orthorhombic BiPdCa [Pnma, No. 62], (100) surface plane, 11.1 Å thick film by r2SCAN+SOC (remark: doubtful: the cells may differ in a second way, such as a distortion that only some of them made, so their differences needn't come from the stated change) → density of states within about 0.2 eV of the Fermi level 0.457 states/eV per atom
orthorhombic SnHgSe [Cmme, No. 67] by hybrid DFT (HSE06) → density of states within about 0.4 eV of the Fermi level 0.124 states/eV per atom
orthorhombic MnCu3La2Ge4 [C222, No. 21] by DFT (r2SCAN) → lattice constant a 6.024 Å, lattice constant b 6.039 Å, lattice constant c 10.22 Å
tetragonal CuCs2BrCl6 [I4/mmm, No. 139] by hybrid DFT (HSE06) → volume 33 Å³/atom
TiN, Sb at the Ti position (Sb_Ti), substituted fraction x = 1/27 by DFT (PBEsol) → density of states within about 0.4 eV of the Fermi level 0.387 states/eV per atom
trigonal Cu2LaSrSb2 [P-3m1, No. 164] by SG4 → density of states within about 0.2 eV of the Fermi level 0.388 states/eV per atom
PtNi2Si4 [R-3m], (11-20) surface, 3.7 Å film by PBEsol+DMFT → largest lasting moment of a d shell in the paramagnet 0.046 μB, largest instantaneous moment of a d shell 0.961 μB, mass enhancement of the quasiparticles 1.079
tetragonal Ni2PtMn [P4/mmm, No. 123], neutral interstitial O (O_i), simulation box of 32 atoms by DFT (r2SCAN) (remark: doubtful: two programs disagree under PBEsol) → net spin moment of the cell 45.29 μB, largest spin moment on one atom 3.813 μB
RaAs2O6 [P-31m], (11-20) surface, 9.9 Å film by rMS-RPBEl → electron affinity 3.0 eV
monoclinic ZnMg3Ca [P2_1/m, No. 11] by r2SCAN+D3(BJ) → density of states within about 0.2 eV of the Fermi level 0.477 states/eV per atom
orthorhombic AgCNS [Pnnm], Sn substituting for Ag, 1 in 8 by GAM → net spin moment of the cell 0.999 μB, largest spin moment on one atom 0.266 μB
orthorhombic MgBaSi [Pnma, No. 62], (010) surface plane, 7.1 Å thick film by HISS+SOC → calculated smallest direct gap 0.197 eV
trigonal Sn4S6SeTe [P3m1, No. 156], neutral S-site vacancy (V_S) (site 5 of 6), 36-atom supercell, elemental reference states by rVV10 → defect formation energy 1.3 eV
Ba3Cu2Fe2O5Se2 [I4/mmm], neutral Se vacancy, 28-atom cell by DFT (r2SCAN) (remark: not the ground state) → density of states within about 0.4 eV of the Fermi level 0.335 states/eV per atom, spin polarisation near the Fermi level -41.39 %, net spin moment of the cell 19.18 μB, largest spin moment on one atom 3.862 μB
Ge4C [R-3m], Al substituting for Ge (site 3 of 4), 1 in 24 by hybrid DFT (HSE06) → density of states within about 0.4 eV of the Fermi level 0.077 states/eV per atom
Fe2MnGe, (110)-oriented film, around 8 angstroms thick, outermost iron swapped out for cobalt by AM05 → work function 4.5 eV